Computed values

WLaSrCsO$_6$ (space group F$\bar{4}$3m) was studied in HSE, where its calculated band gap equals 3.93 eV.

Within r²SCAN, Fe6N5 (space group R-3m) is found to have a calculated band gap of 0.00 eV.

Within r²SCAN, tetragonal K2 O6 Ru1 Ta1 (space group P4/mmm) is found to have a calculated band gap of 0.17 eV.

Within DD-r2SCANH, spinel silicon nitride is found to have a calculated band gap of 5.55 eV. As measured, Si3N4 (Fd-3m) has a band gap of 4.8 eV (c (cubic)).

Within HSE, CuRb$_3$C$_4$ (space group I4/mmm) is found to have a calculated band gap of 3.48 eV.

CrMg$_2$PSe (space group P4/nmm) was studied in r2SCAN+rVV10, where its calculated band gap equals 0.19 eV.

Within HSE, ZnBeBaAs$_2$ (space group P4/nmm) is found to have a calculated band gap of 0.65 eV.

Within HSEsol, Sr$_4$KO$_4$F (space group I4/m) is found to have a calculated band gap of 5.05 eV.

Within r²SCAN, Rb2MnFeS4 (space group C2) is found to have a calculated band gap of 0.00 eV.

AlZnLi$_3$S$_4$ (space group Pna2$_1$) was studied in r2SCANh, where its calculated band gap equals 4.77 eV.

GdCs$_5$S$_4$ (space group I222) was studied in GGA-PBE, where its calculated band gap equals 1.97 eV.

cesium aluminum sulfate (space group P$\bar{3}$m1) was studied in HSE, where its calculated band gap equals 7.57 eV.

Within GGA-PBEsol, Ni$_5$Sb (space group C2/m) is found to have a calculated band gap of 0.00 eV.

CrCsS$_2$ (space group P$\bar{1}$) was studied in HSE, where its calculated band gap equals 1.46 eV.

Within r2SCAN+U, Suzuki-type CoLi$_6$Cl$_8$ is found to have a calculated band gap of 3.32 eV.

Within r2SCAN+rVV10, MoHfI$_7$ (space group C2/m) is found to have a calculated band gap of 1.90 eV.

Mn4FeGe (space group I41/amd) was studied in r²SCAN, where its calculated band gap equals 0.00 eV.

Within r²SCAN, CaMnAs (space group P4/nmm) is found to have a calculated band gap of 0.00 eV.

Within r²SCAN, Pb$_2$Pt$_4$Ca (space group I4/mcm) is found to have a calculated band gap of 0.00 eV.

Within r²SCAN, InAu$_2$Pa$_2$ (space group P4/mbm) is found to have a calculated band gap of 0.00 eV.

Within r2SCANh, Y$_3$NaSiS$_7$ (space group P6$_3$) is found to have a calculated band gap of 3.18 eV.

ordered Ga$_{0.5}$Al$_{1.5}$Te$_3$ (space group P1) was studied in HSE, where its calculated band gap equals 1.73 eV.

Within HSE, SbTeCl (space group P3m1) is found to have a calculated band gap of 1.55 eV.

Within HSE, Li7Lu7Cd2O16 (space group Cm) is found to have a calculated band gap of 4.59 eV.